Simulation summary

A neutral S vacancy in Cs2CoS2F (P-3m1) (24-atom cell, from the pure elements) was studied in BEEF-vdW (remark: doubtful: it includes the strain energy of another functional's geometry), where its E_form equals 1.92 eV.